First-principles data

Crystal, Symmetry, Theory, Calculated smallest valence-to-conduction band separation at the same k-point [eV]
Gd2Mg2O5, Pnma, r2SCAN, 4.37